Computed values

A (100) slab of TlFeOF2 (P4/mmm) was studied in r2SCAN+U, where its ionization potential equals 5.81 eV.